## SnInAlSrO₆ in #146
r²SCAN+D3(BJ) results
static dielectric constant: 9.0

## TlIrHfMg in #216, with the lattice vectors of MgHfIrAl
PBEsol results
remark: doubtful
mean electronic relative permittivity: 18.87
long-wavelength refractive index (mean over directions): 4.344

## CuNi₄Y in #216
r2SCAN results
lowest optical phonon at the zone centre (negative if imaginary): 108.3 cm⁻¹

## Na2Be2AsP in C2/m
LDA results
hole mass (harmonic mean over directions): 0.371 m_e
energy of mixing from NaBeP and NaBeAs in the P63/mmc structure: 2.531 meV/atom

## ZrP in Fm-3m
r2SCAN results
formation energy: -1.52 eV/atom

## InRuBa₂O₆ in #225, under biaxial strain of +1.5% in the (111) plane
r2SCAN results
remark: not the ground state
lowest optical phonon at the zone centre (negative if imaginary): 50.65 cm⁻¹

## AuCo₂MnN in #123
PBEsol results
bulk modulus: 214 GPa

## Sc₃AsSe₃Te₃ in #160
BEEF-vdW results
formation energy: -1.11 eV/atom